DFT results

Compound  Symmetry  System  Theory  Result
sinhalite (AlMgBO4)  -  (121)-oriented surface, terminated by O (out of Mg2BO3), with half a plane of O, 3 O, Mg2BO2 (out of Mg2BO3) and Al4B2O2 beneath, from the bulk band edges  DFT (r2SCAN)  ionisation energy 8.22 eV
Ta2La3N5S2  I4/mmm, No. 139  (001)-oriented surface, S-terminated, with La beneath, from the bulk band edges  DFT (r2SCAN)  conduction band minimum below the vacuum level 4.67 eV
wurtzite aluminium nitride  P63mc, No. 186  Fe in an interstitial position  hybrid DFT (HSE06)  no-phonon line energy for hole trapping by the defect in charge state 0 4.08 eV; relaxation energy for hole capture in charge state 0 0.90 eV; mean energy of the phonons coupled to hole capture by a centre of charge 0 73 meV; lower bound on the HR factor for hole capture at charge 0 12.4; classical barrier height Eb for nonradiative h⁺ capture at q = 0 2.80 eV; photoluminescence peak energy for radiative recombination of a valence-band hole with the defect in charge state 0 3.18 eV
SnZn2Se4  I-4, No. 82  Se antisite on the Sn site, in the growth regime where the defect forms most readily  r2SCAN+rVV10 with HSE06 band edges  defect formation energy of the +1 charge state for EF at the valence band edge 1.20 eV; defect formation energy of the 0 charge state for EF at the valence band edge 1.45 eV; defect formation energy of the -1 charge state for EF at the valence band edge 2.84 eV; defect formation energy of the -2 charge state for EF at the valence band edge 4.68 eV
SnMo6Se8  R-3  (01-12) surface, ending in Se over half a plane of Se and Mo  DFT (r2SCAN)  half the trace of the surface stress tensor (tensile positive) 0.2 N/m
Ru2ScSr6O12  C2/m, No. 12  (100)-oriented surface, terminated by half a plane of O, with O beneath  DFT (r2SCAN)  γ_surf 1.37 J m-2
L10 TiGa  P4/mmm  (110) surface, ending in TiGa over TiGa  DFT (r2SCAN)  γ_surf 1.59 J m-2
MnB4O7  Cmcm  (010) surface, ending in O over 2 B, Mn, 4 O and 2 O  r2SCAN+U  outward displacement of the outermost O atoms relative to the slab centre -0.18 Å